According to r2SCAN+rVV10, KAuTe [P63/mmc] has a width of the hyperbolic range of photon energy of 0.00 eV, a chroma C* of 3, a lightness L* of 56, a redness a* of 1, a yellowness b* of -3 and a share of sunlight that a flat surface absorbs of 74 %.
At the r2SCAN+rVV10 level, LiAgTe2 [Pnma] shows a formation energy of -0.44 eV/atom.
At the HSE06 level, lanthanum triiodide [Cmcm, #63] shows a computed least direct gap of 2.94 eV.
At the r2SCAN level, AgIr2S4 [Fd-3m, #227] shows a volume of 18.5 Å³/atom.
According to r2SCAN, Cs8Ta7SbF48 [R-3] has a formation energy of -3.44 eV/atom.
At the HSE06 level, Ba3GeS5 [Pnma, #62] shows a computed least direct gap of 3.27 eV. In the lab, it shows a band gap of 3.0 eV (orthorhombic, single crystal).
According to r2SCAN, Ca2BN2(N3) [R-3m, #166] has a formation energy of -0.85 eV/atom.
At the r2SCAN level, antifluorite dipotassium oxide (temperature: 300) shows a lattice thermal conductivity in its best direction at 300 K by the Boltzmann equation in r2SCAN of 3.88 W/(m K), a mean lattice thermal conductivity with one isotope of each element at 300 K by the Boltzmann equation in r2SCAN of 3.90 W/(m K), a mean width of the phonons, as a share of their frequency, in r2SCAN at 300 K of 7.4 %, a share of the heat-carrying phonons' scattering that is by four-phonon collisions at 300 K by the Boltzmann equation in r2SCAN of 15 % and a free path beyond which half of the heat is carried at 300 K by the Boltzmann equation in r2SCAN of 10.2 nm.
According to r2SCAN+rVV10, ZnAlSbSe [Pmm2, #25] has a density-of-states mass of the electrons of 0.18 mₑ, an electron mass in the lightest direction of 0.15 mₑ, an electron mass in the heaviest direction of 0.26 mₑ, an electrons' distance to the next band at their edge of 1.33 eV, a density-of-states mass of the holes of 0.80 mₑ and a hole mass in the lightest direction of 0.12 mₑ.
At the r2SCAN level, Zn2(AsO3)(OH) [P1, #1] shows a computed band gap of 4.23 eV.
According to r2SCAN, ordered K0.5Na0.5BO2 [R3, #146] has a volume of 12.5 Å³/atom.
According to r2SCAN, Ac2Zr3O9 [P-3c1, #165] has a density of 6.82 g/cm³, an energy above competing phases of 64 meV/atom and a cohesive energy of 7.25 eV/atom.